## Sc-Zn-Ga compound Sc2Zn3Ga3 (Pmmm), N at an interstitial site (N_i)
r2SCAN results
binding energy of an extra nitrogen atom to the host lattice: 0.65 eV
volume change on inserting one N atom: 7.4 Å³
N-induced change in net cell magnetic moment (one atom added): 0.00 μ_B